crystal  space group  system  method  remark  result
alpha-quartz SiO2  P3221, No. 154  interstitial hydrogen complexed with substitutional arsenic on the silicon site, charge 0, C1 symmetry, local vibrational mode: the highest of 4, mainly a stretch of O-H  PBEsol at r2SCAN's lattice  -  harmonic wavenumber 3328 cm⁻¹
Ru(0001)-(2×2) with 0.25 ML of O in hcp sites  -  surface Ru atom (bonded to O and 9 Ru, and to C and Ru of the adsorbate; 1.1 Å below the adsorbate-free surface's top heavy atom; one of 2 alike) beside reacted RuCpEt(CO)2 (split into C7H5O2Ru (on Ru) and C2H5 (on Ru)), coverage 0.99 per nm²  r2SCAN on r2SCAN+rVV10 geometries  other products may be lower  ground-state q_Bader(Ru) 0.27 e; Bader charge on Ru in the core-hole state, including the charge of the hole -0.06 e
the gas-phase ion-pair formation e⁻ + [InCl3]2 → InCl3⁺ + InCl3⁻ + e⁻  -  -  PBE0-D3(BJ)//ωB97X-D3(BJ)  not checked against measurements  thermochemical reaction threshold ΔE(0 K) 9.66 eV
bare C54-TiSi2(001)  -  N atom (in H7NSi3; bonded to 3 Si, and to Ti of the surface) of reacted trisilylamine (split into H8NSi3 (on Si and Ti) and H (on Si and Ti)), coverage 0.64 per nm²  RPBE ΔSCF on r2SCAN+rVV10 geometries  its lab check passed, but had no case like this; the thin slab distorts; the surface is metastable, as it has a lower form; other products may be lower  Fermi-referenced N 1s XPS binding energy calibrated to a single measured peak 397.71 eV
diamond cubic Si  Fd-3m  Ni on Si's site, charge +1, spin 1/2, about C3v symmetry, nucleus: Ni with 4 Si at 2.28 to 2.29 Å, part of the defect and with the most spin  HSE06  transition-metal guests' couplings missed their lab check; sensitive to the k-mesh; much of the isotropic part may be the PAW potential's error; rough, as it's sensitive to the k-mesh; the orbital term is left out, and may be large  A_iso(⁶¹Ni) 9.22 MHz
amorphous InGaZnO4  -  O atom (bonded to 3 In; 3.65 Å from the defect) at interstitial H (charge +1; as a hydroxyl; nearest metals Zn at 2.3 Å, Zn at 2.3 Å, Zn at 2.5 Å, In at 2.6 Å and Ga at 2.9 Å)  r²SCAN  not checked against measurements; a learned potential made the glass; without the cell's charged background, about 0.2 eV higher per unit of positive charge; with the core hole its sign may differ  O 1s BE shift (initial state only) vs. mean O BE of the defect-free film -0.53 eV; ΔEB(O 1s, initial state) with respect to the same site in the defect-free cell 0.19 eV
substitutional defect Bi_Se in an unsupported 2H-WSe2 sheet one monolayer thick  -  -  r2SCAN+rVV10  -  favoured charge state q for EF in the middle of the gap -1 e
amorphous Al2O3 surface with OH at an areal density of 7.2 nm⁻²  -  Si atom (bonded to 4 F, and to O of the surface) of intact adsorbed SiF4, coverage 0.90 per nm²  HSE06 ΔSCF on r2SCAN+rVV10 geometries  not checked against measurements; one small patch, and a learned potential made the glass; the surface is metastable, as it has a lower form; a bond of the surface opens  ΔEB(Si 2p3/2) relative to Si bound to 4 F in SiF4(g) -2.35 eV
pristine Mo(110)  -  ordered monolayer of the phosphonic acid C18H39O3P (R-PO(OH)2 → RPO3H* + ½ H2, R = octadecyl), 4.77 molecules per nm², 1 per cell  BEEF-vdW on rev-vdW-DF2 geometries  this kind of calculation missed its lab check; such changes were mostly too negative  overlayer-induced change in work function ΔW -2.57 eV
HfF4(100) facet  -  reaction HfI3* + F* + SiI4(g) → HfI4* + SiFI3(g) at a top Hf atom (originally bonded to 6 F), 1.52 nm² cell  RPBE//r2SCAN+rVV10  not checked against measurements  reaction energy for uptake of the ligand 0.04 eV
gaseous CrOF⁻  -  quintet, anion of: fluorooxochromium  ωB97X-D3(BJ)  -  r(Cr-O) 1.654 angstrom; r(Cr-F) 1.877 angstrom; F–Cr–O angle 137 deg
amorphous indium-gallium oxide (1:5 In:Ga)  -  O atom (bonded to 3 Ga; 3.75 Å from the defect) at interstitial H (charge +1; as a hydroxyl; nearest metals Ga at 2.3 Å, Ga at 2.4 Å, Ga at 2.5 Å, Ga at 2.8 Å and Ga at 3.4 Å)  r²SCAN  not checked against measurements; a learned potential made the glass; includes a lasting rearrangement of the glass; without the cell's charged background, about 0.2 eV higher per unit of positive charge; with the core hole its sign may differ  O 1s BE shift (initial state only) vs. mean O BE of the defect-free film 0.83 eV; ΔEB(O 1s, initial state) with respect to the same site in the defect-free cell 0.41 eV
CH4 on a Ge(100)-(2×1) slab whose dimer atoms each carry one H  -  coverage 0.78 per nm², intact  r2SCAN+rVV10  not checked against measurements  adsorption energy (negative if bound) -0.13 eV
parallel heterobilayer of SnS2 on ZrS2 with AbC BcA stacking  -  sites lettered from the bottom, anions in capitals, strained to a common lattice  HSE06-D3(BJ) on r2SCAN+rVV10 geometries  not checked against measurements  potential step ΔV (upper minus lower vacuum) -40.6 mV
dissociation of Ni(CH3NC(CH2)NCH3)* into Ni* and CH3NC(CH2)NCH3* on Si-terminated NiSi2(111)  -  -  harmonic transition-state theory on RPBE//rev-vdW-DF2  -  log10 of the rate constant of the forward reaction in s⁻¹ at 200 °C 3.4; log10 of the rate constant of the forward reaction in s⁻¹ at 300 °C 5.0; log10 of the rate constant of the forward reaction in s⁻¹ at 400 °C 6.2; log10 of the reverse rate constant in s⁻¹ at 300 °C, per site at unit coverages 2.4
reaction Co(Me-amd)2* → Co(CH3NC(CH3)NCH2)(Me-amd)* + H* on Co/Si-terminated CoSi(100) precovered with 6.4 Cl per nm²  -  1.56 nm² cell, Me-amd: N,N'-dimethylacetamidinate  optB88-vdW//rev-vdW-DF2  the same calculation in rev-vdW-DF2 missed its lab check on clean surfaces' barriers; the clean surface was searched harder than the layer; it binds differently on the clean surface  ΔETS relative to the clean surface (gas-phase reference for both) 2.65 eV
gas-phase reaction Mg(OEt)2 → MgH(OEt) + MeCHO  -  -  ωB97M-V//PBE0-D3(BJ)  not checked against measurements  reaction enthalpy at 298 K 162.5 kJ/mol; Gibbs energy change on reaction at 298 K and 1 bar 116 kJ/mol; Gibbs energy change on reaction at 500 K and 1 bar 81 kJ/mol; Gibbs energy change on reaction at 700 K and 1 bar 45 kJ/mol
isolated neutral Mn–Te diatomic system  -  lowest electronic state found  scalar-relativistic r2SCAN  -  highest occupied molecular orbital energy at a separation of 2.2 Å -5.12 eV
Si(nPr)Cl3 adsorbed on Si0.5Ge0.5(100)-(2×1), with one H on each dimer atom  -  coverage 0.82 per nm², intact  r2SCAN+rVV10  one random arrangement of the alloy  adsorbate charge state from Bader charge analysis (net charge, electron gain negative) -0.03 e; ΔE_vac on adsorption -0.16 eV
gas-phase dissociation InCl2(SMe)⁺ → InCl(SMe)⁺ + Cl  -  -  ωB97M-V//ωB97X-D3(BJ)  not checked against measurements  fragmentation energy at 0 K 1.98 eV
monoclinic HfO2  P21/c  C on O's site next to N on O's site, charge +3, on the O site with 3 Hf at 2.04 to 2.14 Å, atom: N with 1 C at 1.18 Å and 3 Hf at 2.33 to 2.77 Å, part of the defect  r²SCAN  -  N Bader charge q (ground state) -1.54 e
the aqueous equilibrium [ZnCl(H2O)5]⁺ ⇌ [ZnCl(OH)(H2O)2] + 2 H2O + H⁺  -  -  ωB97M-V/SMD//B3LYP-D4 with 12 explicit outer waters  this method missed its lab check; the method's mean absolute error on like measurements is 1.6 log units  −log Ka at 25 °C 7.0; ΔrG⦵(25 °C) 39.9 kJ/mol
a free-standing (100) film of 6 cation layers cut from polar orthorhombic (Pca21) Hf0.5Zr0.5O2  -  polar axis c, Hf and Zr in alternate planes, at +1.5% biaxial strain, bare  r2SCAN+rVV10  not checked against measurements; it may have no barrier to the lower form; only metastable  tensile (+) or compressive (−) surface stress along the cell's 5.11 Å axis 1.22 N/m; tension-positive surface stress at right angles to the cell's 5.11 Å side 1.11 N/m; magnitude of the surface stress fxy (x along the 5.11 Å cell edge) 5.82 N/m
gaseous SiMe3  -  name: trimethylsilyl radical  ωB97M-V//ωB97X-D3(BJ)  -  AEA 0.92 eV
bare, unpassivated NiSi(010) (space group No. 62, Pnma setting, b shortest)  -  surface Ni atom (bonded to 5 Si, and to Ta of the adsorbate; level with the adsorbate-free surface's top heavy atom) beside intact adsorbed TaCl5, coverage 0.89 per nm²  r2SCAN on r2SCAN+rVV10 geometries  the thin slab distorts; the surface is metastable, as it has a lower form; at best metastable, as a reacted form is lower  ground-state q_Bader(Ni) -0.48 e; Bader charge on Ni in the core-hole state, including the charge of the hole -0.14 e
isolated neutral Sr–In diatomic system  -  lowest electronic state found, head-on collision, by centre-of-mass energy  scalar-relativistic PBE0  not checked against measurements  minimum approach distance at an energy of 1 eV 2.459 angstrom; minimum approach distance at an energy of 3 eV 2.208 angstrom; minimum approach distance at an energy of 10 eV 1.862 angstrom; minimum approach distance at an energy of 30 eV 1.535 angstrom; minimum approach distance at an energy of 100 eV 1.199 angstrom; minimum approach distance at an energy of 300 eV 0.933 angstrom
bare W(110)  -  one impact of a neutral 25 eV Ar atom, incident along the normal, aimed at a point 0.1 Å from the middle of the widest gap between the top atoms, on a line that passes 1.57 Å from W at the top and 1.73 Å from W at the top, slab at 0 K, depths below the host's highest atom, negative above it  r2SCAN molecular dynamics  one trajectory, not a mean  ΔPE at 57.6 fs 10.31 eV; ΔPE at 76.3 fs 11.27 eV; ΔPE at 90.8 fs 12.36 eV; ΔPE at 117.9 fs 12.60 eV; ΔPE at 131.3 fs 14.12 eV; ΔPE at 171.4 fs 13.94 eV
dissociation step P2* → 2P* on the silicon-terminated (011) surface of PtSi (indexed with b < a < c)  -  -  harmonic transition-state theory on RPBE//rev-vdW-DF2  -  log10 of the rate constant of the forward reaction in s⁻¹ at 200 °C 4.7; log10 of the rate constant of the forward reaction in s⁻¹ at 300 °C 6.2; log10 of the rate constant of the forward reaction in s⁻¹ at 400 °C 7.2; log10 of the reverse rate constant in s⁻¹ at 300 °C, per site at unit coverages 13.0
an adlayer of CH2CHCH2 on Si-terminated CoSi2(111)  -  1.12 nm² cell  r2SCAN+rVV10//rev-vdW-DF2  not checked against measurements; the surface itself rearranges; the thin slab's top layer has slid  average formation energy per adsorbed species at 4.5 per square nanometre, relative to CH4 and H2 in the gas phase 2.85 eV; average formation energy per adsorbed species at 5.4 per square nanometre, relative to CH4 and H2 in the gas phase 2.92 eV; average formation energy per adsorbed species at 6.3 per square nanometre, relative to CH4 and H2 in the gas phase 2.99 eV; average formation energy per adsorbed species at 8.1 per square nanometre, relative to CH4 and H2 in the gas phase 3.18 eV
thermal Ir ALD process (precursor: Ir(C2H4)2(C5H5), reactants: O2 then H2, substrate: Ir(111))  -  doses: 10 Pa for 2 s then 100 Pa for 10 s then 100 Pa for 10 s, with 5 s purges  a mean-field microkinetic model on r2SCAN+rVV10//rev-vdW-DF2 (worse than guessing on published processes)  this model missed its lab check; the model has no sink for the precursor's carbon, so any that stays limits growth; self-limited growth  net Ir atom uptake per ALD cycle at 200 °C 0.78 atoms/nm²; net Ir atom uptake per ALD cycle at 300 °C 1.9 atoms/nm²; net Ir atom uptake per ALD cycle at 400 °C 2.1 atoms/nm²
AlN(10-10) with adsorbed NH2 (one per top Al) and H (one per top N)  -  reaction N-AlMe(OiPr)* + NH3 → N-Al(NH2)(OiPr)* + CH4 (co-reactant's ligand exchange; following N-H* + AlMe2(OiPr) → N-AlMe(OiPr)* + CH4; the grafted Al is bonded to one N and one NH2 of the surface), 0.93 nm² cell  r2SCAN+rVV10  -  ΔE_ZPE of the intrinsic activation barrier (adsorbed state → TS) -0.15 eV; zero-point energy correction to the transition-state energy relative to the separated reactants -0.07 eV; ZPE(adsorbed state before reaction) − ZPE(separated reactants) 0.08 eV; ΔE_ZPE of the overall reaction, from separated reactants to separated products 0.00 eV
a-Ta2O5 slab with 4.7 surface OH per nm²  -  reaction [C6H6N]* + Ru(tmm)(CO)3 → [C6H6N]Ru(tmm)(CO)2* + CO (Ru(tmm)(CO)3 = tricarbonyl(trimethylenemethane)ruthenium) at a full inhibitor layer of aniline (bound by aniline + OH* → C6H6N* + H2O; 3.9 per nm²), 1.27 nm² cell  r2SCAN+rVV10  not checked against measurements; one patch of a glass that a learned potential made; the slab has a lower form  ETS relative to the separated reactants 1.91 eV; energy barrier with respect to the adsorbed state 2.47 eV; reaction energy with the products still adsorbed, referenced to the separated reactants 1.91 eV; reaction energy to the fully separated products, referenced to the separated reactants 1.92 eV